β-Si3N4, complex formed by C substituting for Si and Hf substituting for Si, charge +1, spin 1/2, about C1 symmetry, nucleus: Si with 4 N at 1.73 to 1.74 Å, 1.73 Å from the atom with the most spin by HSE06 (remark: the isotropic part lacks core polarization) => principal ²⁹Si hyperfine value (smallest in size) 28.3 MHz, principal ²⁹Si hyperfine value (middle in size) 29.5 MHz, principal ²⁹Si hyperfine value (largest in size) 30.9 MHz
zincblende SiC, Zn substituting for Si, 3C polytype, charge +1, spin 3/2, about Td symmetry, nucleus: Si with 4 C at 1.88 to 1.89 Å, 3.46 Å from the atom with the most spin, mean of 12 alike by HSE06 (remark: the isotropic part lacks core polarization) => principal ²⁹Si hyperfine value (smallest in size) 1.40 MHz, principal ²⁹Si hyperfine value (middle in size) 1.64 MHz, principal ²⁹Si hyperfine value (largest in size) 1.74 MHz
Si, interstitial Cl atom, charge 0, spin 1/2, about C2 symmetry, nucleus: Si with 4 Si at 2.36 Å, 5.04 Å from the atom with the most spin, mean of 2 alike by HSE06 (remark: the cell is far too small for this state; sensitive to the k-mesh; rough, as it's sensitive to the k-mesh; the isotropic part lacks core polarization) => principal ²⁹Si hyperfine value (smallest in size) -13.8 MHz, principal ²⁹Si hyperfine value (middle in size) -13.9 MHz, principal ²⁹Si hyperfine value (largest in size) -14.5 MHz